Computed values

WPd2Ag (space group P4/mmm), +1.5% biaxial strain in the (001) plane by MACE-MPA-0 (machine-learned potential) → strain energy 5.512 meV per atom, average of the two in-plane principal stresses (tension taken as positive) 3.599 GPa
ordered In0.5Ga0.25Al0.25N (space group P-42m, no. 111), biaxially strained by -3% in the (001) plane by DFT (r2SCAN) → strain energy 16.82 meV per atom, average of the two in-plane principal stresses (tension taken as positive) -6.939 GPa
rutile GeO2, +1% [001] uniaxial strain by rigid-ion Morse (force field) → strain energy 1.334 meV per atom, σ (uniaxial, tension positive) 4.503 GPa
SrAl2O4 (space group C2, no. 5), biaxially strained by +0.75% in the (010) plane by DFT (r2SCAN) → strain energy 0.706 meV per atom, average of the two in-plane principal stresses (tension taken as positive) 1.096 GPa